Within BEEF-vdW on rev-vdW-DF2 geometries, an ordered monolayer of the thiol C11H22S (R-SH → RS* + ½ H2, R = undec-10-enyl) on bare Rh(111) (remark: not checked against measurements; a small difference, which magnifies errors) is found to have a differential reaction energy per molecule from 4.02 to 4.60 molecules/nm² (negative = favorable) of -1.9 eV and a differential reaction energy per molecule from 4.60 to 5.36 molecules/nm² (negative = favorable) of -2.2 eV.
An ordered monolayer of the amine C8H19N (R-NH2 → RNH2*, R = octyl) on clean Al(111) was studied in rev-vdW-DF2 (remark: not checked against measurements; a thicker slab binds a little more weakly; a small difference, which magnifies errors), where its differential reaction energy per molecule from 3.63 to 4.15 molecules/nm² (negative = favorable) equals -0.8 eV and its differential reaction energy per molecule from 4.15 to 4.84 molecules/nm² (negative = favorable) equals -0.9 eV.